DFT results

When MgHg2Zn2Te5 (C222) is calculated with LAK (remark: doubtful: it includes the strain energy of another functional's geometry), the energy relative to the I-4m2 order is -0.105 meV/atom.
When Ga4AlP2As3 (Imm2, No. 44) (+2.4% biaxial strain in the (010) plane, other dimensions held) is calculated with r2SCAN meta-GGA, the onset of strong absorption (10 per μm) is 2.278 eV, the reflectance at 589 nm is 34.76 %, the refractive index at 589 nm is 3.844, the refractive index at 193 nm is 1.340 and the extinction coefficient at 193 nm is 2.696.
When Ce2CuRuSi2 (P-4m2, No. 115) is calculated with mBEEF (remark: doubtful: it includes the strain energy of another functional's geometry), the formation energy is -0.55 eV per atom.
We ran SCAN on Ti4RuPd (P4/mmm) and found that its density of states within about 0.2 eV of the Fermi level is 0.657 states/eV per atom.
When Sr4Sn3Si (Pmm2) (+1.5% uniaxial strain along [001]) is calculated with r2SCAN meta-GGA, the volume is 33.5 Å³ per atom.
When Ta7Ni (I4/mmm, No. 139) is calculated with r2SCAN meta-GGA, the volume is 17.2 Å³ per atom.
We ran SevenNet-l3i5 (machine-learned potential) on InAl5As3P3 (P3m1, No. 156) (-2.25% uniaxial strain along [11-20]) and found that its volume is 22.7 Å³ per atom.
When In2Ge3S3Te3 (R3m, No. 160) is calculated with HSE06 hybrid DFT (remark: doubtful: it includes the strain energy of another functional's geometry), the formation energy is -0.19 eV per atom.
We ran r2SCAN meta-GGA on KLaSn2O6 (P4/mmm, No. 123) (-1.2% uniaxial strain along [100]) (remark: doubtful) and found that its hole mass (harmonic mean over directions) is 2.491 m_e.
We ran vdW-DF-cx on LaAu2BiS4 (P2/m, No. 10) and found that its density of states within about 0.2 eV of the Fermi level is 0.072 states/eV per atom.
We ran DFT-LDA on Rb2Pt3S4 (Fmmm, No. 69) (-2% biaxial strain in the (001) plane) (remark: doubtful) and found that its hole mass (harmonic mean over directions) is 0.858 m_e.
When Fe2IrRh3Pt3 (Cm, No. 8) (+1% biaxial strain in the (010) plane) is calculated with r2SCAN meta-GGA (remark: not the ground state), the density of states within about 0.2 eV of the Fermi level is 1.052 states/eV per atom, the spin polarisation near the Fermi level is -2.02 % and the largest spin moment on one atom is 3.319 μB.
We ran r²SCAN+rVV10 on Sn2H2Cl4 (P21/c, No. 14) (at 2 GPa) and found that its lattice constant a is 7.357 Å, its lattice constant b is 5.927 Å, its lattice constant c is 8.272 Å, its density is 3.673 g/cm³, its mean distance to the nearest neighbour is 2.018 Å and its shortest distance from H to its first shell of neighbours is 1.692 Å.
We ran r2SCAN meta-GGA on Sr2CrTaO6 (P4/mbm, No. 127) (no spin) and found that its energy relative to the ferromagnetic start is 1734 meV per Cr atom.
We ran r2SCAN meta-GGA on Sn3GeTe4 (P2/c) and found that its shortest distance from Sn to its first shell of neighbours is 3.056 Å and its longest distance from Sn to its first shell of neighbours is 3.394 Å.
When Zr2MnCu (Immm, No. 71) (+1.5% biaxial strain in the (001) plane) is calculated with MACE-MPA-0 (machine-learned potential), the energy relative to the unstrained cell is 3.979 meV/atom and the mean in-plane stress, positive in tension is 2.446 GPa.
We ran DFT-LDA on Li2SrGeSe4 (I-42m, No. 121) (at 0.5 GPa) and found that its hole mass (harmonic mean over directions) is 0.544 m_e.
We ran PBEsol+SOC on RuAgCu2 (P2/m, No. 10) and found that its density of states within about 0.2 eV of the Fermi level is 0.448 states/eV per atom.
We ran BLYP on MgCdB4 (Cm) (remark: doubtful: it includes the strain energy of another functional's geometry) and found that its energy relative to the Pmmm order is -4.798 meV/atom.
We ran r2SCAN meta-GGA on Na2PbF2I4 (I4/mmm, No. 139) and found that its volume is 31.5 Å³ per atom.
We ran r2SCAN meta-GGA on MgMn4Se2Te3 (I-4m2, No. 119) and found that its magnetic moment is 2.00 μB per atom.
When CoPd2Zn (P4mm, No. 99) (-0.75% biaxial strain in the (001) plane) is calculated with DFT (PBEsol), the strain normal to the (001) plane is 1.212 %.
We ran HSE06 hybrid DFT on Fe3Pt4Si (I4/mmm) and found that its calculated band gap is 0.00 eV.
We ran HSE06 hybrid DFT on MnNi5Ga6 (Immm) (+2% biaxial strain in the (001) plane) (remark: not the ground state; doubtful: it relaxed to a cell whose proportions differ from the given one's by over 8%) and found that its density of states within about 0.4 eV of the Fermi level is 0.265 states/eV per atom, its spin polarisation near the Fermi level is -8.17 %, its largest spin moment on one atom is 4.145 μB, its energy relative to the unstrained cell is 5.456 meV/atom and its mean in-plane stress, positive in tension is 2.899 GPa.